compound & space group & case & theory & remark & result \\
\hline
Be$_3$MgSe$_4$ & #215 & - & DD-r2SCANH & - & calculated smallest direct gap 4.140 eV \\
In$_2$SSe$_2$ & #9 & - & HSE06 & doubtful: it includes the strain energy of another functional's geometry & formation energy -0.63 eV per atom \\
Ge$_3$SeTe$_2$ & #139 & - & HSEsol & - & calculated smallest direct gap 0.398 eV; median energy of the optical transitions 1.571 eV \\
Ni3Ga & I4/mmm & - & PBEsol & - & density of states within about 0.2 eV of the Fermi level 1.309 states/eV per atom; mean Fermi velocity 1.815 10⁵ m/s \\
PbCsBr$_3$ & #127 & uniaxial [001] strain of -2% & B3LYP & - & calculated smallest direct gap 3.183 eV \\
Ni$_2$Pt$_3$Fe$_2$ & #107 & - & PET-OMat-S (machine-learned potential) & - & elastic constant C44 100.4 GPa; Poisson's ratio (Hill average) 0.182; longitudinal speed of sound in a polycrystal 3.748 km/s; transverse speed of sound in a polycrystal 2.337 km/s; elastic Debye temperature 323.6 K \\
Y6OsO12 & R-3 & - & r2SCAN & - & magnetic moment 0.11 μB per atom \\
Ac4SiGeI4 & P2/m & -1.2% biaxial strain in the (001) plane & rev-vdW-DF2 & doubtful: the gap is so narrow that the bands may be inverted & hole mass (harmonic mean over directions) 0.346 m_e \\
MnIrCoPb & F-43m & - & PET-OMat-S (machine-learned potential) & without LO-TO splitting & highest zone-center phonon 186 cm⁻¹ \\
EuZn & Pnma & on the lattice of EuAg & r2SCAN & - & density of states within about 0.4 eV of the Fermi level 2.002 states/eV per atom; spin polarisation near the Fermi level 70.98 %; shear modulus (Hill average) 10.80 GPa; Young's modulus (Hill average) 28.46 GPa; largest spin moment on one atom 6.989 μB; Poisson's ratio (Hill average) 0.318 \\
rhombohedral In₂GaAlP₄ & R3m & (0001) plane strained biaxially by +0.8% & PBEsol & - & calculated smallest direct gap 0.771 eV \\
HfAgSi2 & P4/nmm & - & PBEsol & - & elastic constant C33 185.5 GPa; elastic constant C44 83.93 GPa; Poisson's ratio (Hill average) 0.262; longitudinal speed of sound in a polycrystal 5.218 km/s; transverse speed of sound in a polycrystal 2.962 km/s; elastic Debye temperature 387.2 K \\